Ag2ZnGeTe4 (I-42m) | r2SCAN+rVV10 | interband part of Im ε(ω) at a photon energy of 0.5 eV 4.1 | interband part of Im ε(ω) at a photon energy of 0.75 eV 6.8 | interband part of Im ε(ω) at a photon energy of 1 eV 5.5 | interband part of Im ε(ω) at a photon energy of 1.25 eV 5.0 | interband part of Im ε(ω) at a photon energy of 1.5 eV 5.8 | interband part of Im ε(ω) at a photon energy of 2 eV 4.3
tetragonal CuMg2Ni (P4/mmm) | r2SCAN | interband part of Im ε(ω) at a photon energy of 3 eV 9.1 | interband part of Im ε(ω) at a photon energy of 5 eV 4.2
tetragonal AuIr2Mg4 (I4/mmm) | r2SCAN | interband part of Im ε(ω) at a photon energy of 0.5 eV 59 | interband part of Im ε(ω) at a photon energy of 0.75 eV 21 | interband part of Im ε(ω) at a photon energy of 1 eV 18 | interband part of Im ε(ω) at a photon energy of 1.25 eV 16 | interband part of Im ε(ω) at a photon energy of 1.5 eV 15 | interband part of Im ε(ω) at a photon energy of 2 eV 16
Ba2Pd3AuBi4 (P-4m2) | r2SCAN+rVV10 | interband part of Im ε(ω) at a photon energy of 0.5 eV 65 | interband part of Im ε(ω) at a photon energy of 0.75 eV 45 | interband part of Im ε(ω) at a photon energy of 1 eV 29 | interband part of Im ε(ω) at a photon energy of 1.25 eV 21 | interband part of Im ε(ω) at a photon energy of 1.5 eV 13 | interband part of Im ε(ω) at a photon energy of 2 eV 10
orthorhombic LaNiPtY (Amm2) | r2SCAN | interband part of Im ε(ω) at a photon energy of 3 eV 11 | interband part of Im ε(ω) at a photon energy of 5 eV 7.3
tetragonal Ca5Mg4Rh4 (I4/m) | r2SCAN | interband part of Im ε(ω) at a photon energy of 0.5 eV 66 | interband part of Im ε(ω) at a photon energy of 0.75 eV 57 | interband part of Im ε(ω) at a photon energy of 1 eV 36 | interband part of Im ε(ω) at a photon energy of 1.25 eV 26 | interband part of Im ε(ω) at a photon energy of 1.5 eV 22 | interband part of Im ε(ω) at a photon energy of 2 eV 16
LaAl3 (Cmcm) | r2SCAN | interband part of Im ε(ω) at a photon energy of 3 eV 17 | interband part of Im ε(ω) at a photon energy of 5 eV 7.5
orthorhombic BaGa5Pt2 (Immm) | r2SCAN | interband part of Im ε(ω) at a photon energy of 0.5 eV 29 | interband part of Im ε(ω) at a photon energy of 0.75 eV 32 | interband part of Im ε(ω) at a photon energy of 1 eV 38 | interband part of Im ε(ω) at a photon energy of 1.25 eV 37 | interband part of Im ε(ω) at a photon energy of 1.5 eV 34 | interband part of Im ε(ω) at a photon energy of 2 eV 22
orthorhombic ordered In0.4Ga0.6 (Fdd2) | r2SCAN | interband part of Im ε(ω) at a photon energy of 0.5 eV 258 | interband part of Im ε(ω) at a photon energy of 0.75 eV 133 | interband part of Im ε(ω) at a photon energy of 1 eV 102 | interband part of Im ε(ω) at a photon energy of 1.25 eV 68 | interband part of Im ε(ω) at a photon energy of 1.5 eV 49 | interband part of Im ε(ω) at a photon energy of 2 eV 26
orthorhombic LaPPd2 (Cmcm) | r2SCAN | interband part of Im ε(ω) at a photon energy of 3 eV 11 | interband part of Im ε(ω) at a photon energy of 5 eV 7.1
tetragonal AsGa3Pt4Sr2 (P-4m2) | r2SCAN | interband part of Im ε(ω) at a photon energy of 3 eV 7.4 | interband part of Im ε(ω) at a photon energy of 5 eV 5.0
L12 Tl3Tm | r2SCAN | interband part of Im ε(ω) at a photon energy of 3 eV 9.3 | interband part of Im ε(ω) at a photon energy of 5 eV 5.2
Na2Cu2SnS4 (C2/m) | r2SCAN | interband part of Im ε(ω) at a photon energy of 3 eV 1.5 | interband part of Im ε(ω) at a photon energy of 5 eV 6.9
orthorhombic CuSr (Pnma) | r2SCAN | interband part of Im ε(ω) at a photon energy of 0.5 eV 38 | interband part of Im ε(ω) at a photon energy of 0.75 eV 59 | interband part of Im ε(ω) at a photon energy of 1 eV 30 | interband part of Im ε(ω) at a photon energy of 1.25 eV 22 | interband part of Im ε(ω) at a photon energy of 1.5 eV 17 | interband part of Im ε(ω) at a photon energy of 2 eV 8.7
tetragonal AlB2Cr2 (P4/mbm) | r2SCAN | interband part of Im ε(ω) at a photon energy of 3 eV 15 | interband part of Im ε(ω) at a photon energy of 5 eV 15
tetragonal ordered HfIn0.5Al0.5 (P4/mmm) | r2SCAN | interband part of Im ε(ω) at a photon energy of 0.5 eV 28 | interband part of Im ε(ω) at a photon energy of 0.75 eV 24 | interband part of Im ε(ω) at a photon energy of 1 eV 14 | interband part of Im ε(ω) at a photon energy of 1.25 eV 19 | interband part of Im ε(ω) at a photon energy of 1.5 eV 15 | interband part of Im ε(ω) at a photon energy of 2 eV 17
monoclinic Au2Ca2Pt (C2/m) | r2SCAN | interband part of Im ε(ω) at a photon energy of 0.5 eV 33 | interband part of Im ε(ω) at a photon energy of 0.75 eV 38 | interband part of Im ε(ω) at a photon energy of 1 eV 24 | interband part of Im ε(ω) at a photon energy of 1.25 eV 16 | interband part of Im ε(ω) at a photon energy of 1.5 eV 12 | interband part of Im ε(ω) at a photon energy of 2 eV 14
monoclinic Ga3RhY2 (Cm) | r2SCAN | interband part of Im ε(ω) at a photon energy of 0.5 eV 48 | interband part of Im ε(ω) at a photon energy of 0.75 eV 39 | interband part of Im ε(ω) at a photon energy of 1 eV 38 | interband part of Im ε(ω) at a photon energy of 1.25 eV 28 | interband part of Im ε(ω) at a photon energy of 1.5 eV 22 | interband part of Im ε(ω) at a photon energy of 2 eV 18
La4MgZn2Al (R-3m) | r2SCAN | interband part of Im ε(ω) at a photon energy of 3 eV 11 | interband part of Im ε(ω) at a photon energy of 5 eV 4.2
trigonal CSTa2Te (P3m1) | r2SCAN+rVV10 | interband part of Im ε(ω) at a photon energy of 0.5 eV 48 | interband part of Im ε(ω) at a photon energy of 0.75 eV 41 | interband part of Im ε(ω) at a photon energy of 1 eV 30 | interband part of Im ε(ω) at a photon energy of 1.25 eV 30 | interband part of Im ε(ω) at a photon energy of 1.5 eV 17 | interband part of Im ε(ω) at a photon energy of 2 eV 11
trigonal AuInTe (P3m1) | r2SCAN+rVV10 | interband part of Im ε(ω) at a photon energy of 3 eV 13 | interband part of Im ε(ω) at a photon energy of 5 eV 4.2
orthorhombic Ag6MgZn5 (Cmmm) | r2SCAN | interband part of Im ε(ω) at a photon energy of 3 eV 11 | interband part of Im ε(ω) at a photon energy of 5 eV 2.9
rhombohedral AlCu2Y (R-3m) | r2SCAN | interband part of Im ε(ω) at a photon energy of 0.5 eV 62 | interband part of Im ε(ω) at a photon energy of 0.75 eV 47 | interband part of Im ε(ω) at a photon energy of 1 eV 44 | interband part of Im ε(ω) at a photon energy of 1.25 eV 21 | interband part of Im ε(ω) at a photon energy of 1.5 eV 15 | interband part of Im ε(ω) at a photon energy of 2 eV 13
Ir2CoGa (Fm-3m) | r2SCAN | interband part of Im ε(ω) at a photon energy of 0.5 eV 11 | interband part of Im ε(ω) at a photon energy of 0.75 eV 10 | interband part of Im ε(ω) at a photon energy of 1 eV 18 | interband part of Im ε(ω) at a photon energy of 1.25 eV 19 | interband part of Im ε(ω) at a photon energy of 1.5 eV 18 | interband part of Im ε(ω) at a photon energy of 2 eV 26
cubic AgCaSnSr (F-43m) | r2SCAN | interband part of Im ε(ω) at a photon energy of 3 eV 9.3 | interband part of Im ε(ω) at a photon energy of 5 eV 4.8
LaPdAu4 (F-43m) | r2SCAN | interband part of Im ε(ω) at a photon energy of 3 eV 7.6 | interband part of Im ε(ω) at a photon energy of 5 eV 7.4
orthorhombic CO2Ti3 (Fddd) | r2SCAN | interband part of Im ε(ω) at a photon energy of 0.5 eV 74 | interband part of Im ε(ω) at a photon energy of 0.75 eV 65 | interband part of Im ε(ω) at a photon energy of 1 eV 41 | interband part of Im ε(ω) at a photon energy of 1.25 eV 32 | interband part of Im ε(ω) at a photon energy of 1.5 eV 26 | interband part of Im ε(ω) at a photon energy of 2 eV 13
monoclinic ordered GeSe0.8S0.2 (C2/m) | r2SCAN | interband part of Im ε(ω) at a photon energy of 0.5 eV 8.3 | interband part of Im ε(ω) at a photon energy of 0.75 eV 15 | interband part of Im ε(ω) at a photon energy of 1 eV 23 | interband part of Im ε(ω) at a photon energy of 1.25 eV 37 | interband part of Im ε(ω) at a photon energy of 1.5 eV 51 | interband part of Im ε(ω) at a photon energy of 2 eV 61
tetragonal B8La5Si2 (P4/mbm) | r2SCAN | interband part of Im ε(ω) at a photon energy of 3 eV 8.5 | interband part of Im ε(ω) at a photon energy of 5 eV 9.2
orthorhombic Ga2Ni5Zn (Cmmm) | r2SCAN | interband part of Im ε(ω) at a photon energy of 0.5 eV 67 | interband part of Im ε(ω) at a photon energy of 0.75 eV 85 | interband part of Im ε(ω) at a photon energy of 1 eV 65 | interband part of Im ε(ω) at a photon energy of 1.25 eV 49 | interband part of Im ε(ω) at a photon energy of 1.5 eV 36 | interband part of Im ε(ω) at a photon energy of 2 eV 17
orthorhombic Al3Ca4Sn (Pmm2) | r2SCAN | interband part of Im ε(ω) at a photon energy of 3 eV 9.1 | interband part of Im ε(ω) at a photon energy of 5 eV 5.9
IrAu4Zn5 (P4/mmm) | r2SCAN | interband part of Im ε(ω) at a photon energy of 3 eV 8.2 | interband part of Im ε(ω) at a photon energy of 5 eV 5.1